Computed values

Calculations on HfAgIn (P63/mmc) with MACE-MPA-0 (machine-learned potential) yield an enthalpy of formation of -0.09 eV per atom.

Calculations on Ga5AlP4Sb2 (Pmm2) with MACE-MPA-0 (machine-learned potential) yield an enthalpy of formation of -0.33 eV per atom.

Calculations on Pb2Zn2SeSTe2 (Pm) with BLYP yield an enthalpy of formation of -0.53 eV per atom.

Calculations on TiP-type zirconium monophosphide with DFT (LDA) yield an enthalpy of formation of -1.51 eV per atom.

Calculations on Mg2AsCl (P4/mmm) with hybrid DFT (HSE06) yield an enthalpy of formation of -1.02 eV per atom.

With RPA@r2SCAN, we obtain for half-Heusler CuMgBi (remark: doubtful: it includes the strain energy of another functional's geometry) an enthalpy of formation of -0.20 eV per atom.

Calculations on Sr4AsI5 (C2/m) with rev-vdW-DF2 yield an enthalpy of formation of -1.91 eV per atom.

With DFT-PBEsol, we obtain for Ni3In2Bi (P-6m2) an enthalpy of formation of -0.12 eV per atom.

Calculations on RbSrH2F (P4/mmm) with hybrid DFT (HSE06) yield an enthalpy of formation of -1.42 eV per atom.

Calculations on HfTaCu (I4mm) with DFT (r2SCAN) yield an enthalpy of formation of 0.04 eV per atom.

With DFT-PBEsol, we obtain for Fr2PdPtH4 (Amm2) an enthalpy of formation of -0.31 eV per atom.

With DFT (LDA), we obtain for Ba2ZnCuAl6 (R-3m) (remark: doubtful: it includes the strain energy of another functional's geometry) an enthalpy of formation of -0.11 eV per atom.

Calculations on LiCuGa2Se2S2 (C2) with r2SCAN+D3(BJ)-ATM yield an enthalpy of formation of -0.89 eV per atom.

With DFT-PBEsol, we obtain for Sr2YBiO6 (C2/m) an enthalpy of formation of -2.51 eV per atom.

Calculations on TiWGe2Si2 (C2) with MACE-MPA-0 (machine-learned potential) yield an enthalpy of formation of -0.29 eV per atom.

With hybrid DFT (HSE06), we obtain for CaAuIn2 (Cmcm) an enthalpy of formation of -0.58 eV per atom.